Crystal & Space group & System & Functional & Remark & Result \\
\hline
lone Au adatom on stepped Al(111) at the B step (triangular microfacet) & - & - & transition-state theory on PBEsol with r2SCAN+rVV10's prefactor & the same calculation in r2SCAN+rVV10 missed its lab check on barriers & rate constant k(25 °C) per path for hops along the step's lower edge 190 s⁻¹; rate constant k(100 °C) per path for hops along the step's lower edge 20000 s⁻¹; rate constant k(250 °C) per path for hops along the step's lower edge 3.8e+06 s⁻¹; rate constant k(400 °C) per path for hops along the step's lower edge 7e+07 s⁻¹ \\
WO$_3$ & #14 & erbium dopant on a tungsten site & r2SCAN & this charge state isn't settled & net atomic charge of Er from Bader analysis, defect charge state +1 2.28 e; net atomic charge of Er from Bader analysis, defect charge state 0 2.25 e; net atomic charge of Er from Bader analysis, defect charge state -3 2.26 e \\
fluorite CaF$_2$ & - & sodium dopant on a calcium site adjacent to the fluorine vacancy, ground-state structure at each charge state q & DD-r2SCAN & not checked against measurements & trap level E$_t$ − E$_v$ (+1/0) 2.72 eV; dε(+1/0)/dP, referenced to the VBM -8 meV/GPa; pressure coefficient of E$_C$ − ε(+1/0) 79 meV/GPa \\
dissociation of adsorbed SiH$_3$Cl into SiH$_2$Cl* and H* on the Ni/Si-terminated (111) surface of NiSi at a Cp precoverage of 1.9 nm⁻² & - & surface cell area 1.54 nm² & r2SCAN+rVV10//rev-vdW-DF2 & not checked against measurements; an adsorbed state may be short-lived & reaction energy at infinite separation of the adsorbed species -1.22 eV \\